First-principles data

Sr3Cu11 in Immm by DFT-r2SCAN → Drude plasma energy ħΩ_p 4.44 eV, rms band velocity at the Fermi level 6.31 ×10⁵ m/s, ρλ 16.7 ×10⁻¹⁶ Ω m², ωp,min 3.22 eV, Drude plasma energy (maximum over directions) 4.99 eV, resistivity–mean free path product along the best axis 13.8 ×10⁻¹⁶ Ω m²
BaAg3Sn in I4mm by DFT-r2SCAN → Drude plasma energy ħΩ_p 3.35 eV, rms band velocity at the Fermi level 5.55 ×10⁵ m/s, ρλ 27.2 ×10⁻¹⁶ Ω m², ωp,min 3.23 eV, Drude plasma energy (maximum over directions) 3.56 eV, resistivity–mean free path product along the best axis 24.5 ×10⁻¹⁶ Ω m²
Ni2SrSi2 in Cmcm, No. 63 by DFT-r2SCAN → Drude plasma energy ħΩ_p 3.80 eV, rms band velocity at the Fermi level 5.32 ×10⁵ m/s, ρλ 18.7 ×10⁻¹⁶ Ω m², ωp,min 3.59 eV, Drude plasma energy (maximum over directions) 3.98 eV, resistivity–mean free path product along the best axis 17.5 ×10⁻¹⁶ Ω m²
Pt3Sc4 in R-3m, No. 166 by DFT-r2SCAN → Drude plasma energy ħΩ_p 2.99 eV, rms band velocity at the Fermi level 3.76 ×10⁵ m/s, ρλ 22.2 ×10⁻¹⁶ Ω m², ωp,min 2.90 eV, Drude plasma energy (maximum over directions) 3.03 eV, resistivity–mean free path product along the best axis 21.6 ×10⁻¹⁶ Ω m²